* cubic CaB6 in Pm-3m: G₀W₀@HSE06 with spin-orbit coupling E_inv (G0W0, negative for inverted bands) 0.86 eV, G₀W₀ margin of the topological class 0.86 eV
* rhombohedral B6C in R-3m: G₀W₀@HSE06 with spin-orbit coupling E_inv (G0W0, negative for inverted bands) 0.36 eV, G₀W₀ margin of the topological class 0.36 eV